PBE gives V10Ge3Si3 in Fmm2 an atomic volume of 13.5 Å³ per atom.
PW91 predicts that tetragonal CaCuO2 in No. 123 (+3.6% biaxial strain in the (001) plane) has a density of states within about 0.2 eV of the Fermi energy of 0.217 states/eV per atom, an average Fermi velocity of 5.751 10⁵ m/s, a strain energy of 37.11 meV per atom and a mean biaxial stress (tension positive) of 13.13 GPa.
PBE gives rhombohedral LiPrTl2 in No. 166 (-2.4% biaxial strain in the (10-10) plane) a unit cell dimension c of 12.67 angstrom, a volumetric mass density of 8.958 g/cm³, an average nearest-neighbor distance of 3.147 angstrom, a d_min(Li–first shell) of 3.127 angstrom, a maximum first-shell Li–neighbour separation r_max of 3.390 angstrom and a strain along the (10-10) plane normal of 2.225 %.
MACE-MPA-0 (machine-learned potential) predicts that orthorhombic AuCuO4 in No. 38 (remark: doubtful: it relaxed to a cell whose proportions differ from the given one's by over 8%; without LO-TO splitting) has a highest-frequency Γ mode without LO–TO splitting of 542 cm^-1.
Experiment gives InSe (phase not stated) an electron mass of 0.143 m_e. optB88-vdW predicts that monoclinic InSe in C2/m has a m_e* of 0.21 m_0.
PBE gives monoclinic Mg5Zn2O7 in No. 12 (remark: doubtful) a hole conductivity effective mass (directional harmonic mean) of 1.117 m_0.
PBE+D3(BJ) gives trigonal Mo3TaS6Se2 in No. 156 (-4.5% biaxial strain in the (0001) plane) a strain along the (0001) plane normal of 1.556 %.
As measured, unstrained AlP (F-43m) has a density of 2.38 g/cm³ (298 K). As measured, unstrained AlP (cubic, F-43m) has a = 5.463 Å. PBE gives zinc blende AlP (+0.8% biaxial strain in the (111) plane) a length of lattice vector a of 5.528 angstrom, a volumetric mass density of 2.280 g/cm³, an average nearest-neighbor distance of 2.385 angstrom, a d_min(Al–first shell) of 2.385 angstrom, a maximum first-shell Al–neighbour separation r_max of 2.396 angstrom and a strain along the (111) plane normal of -0.405 %.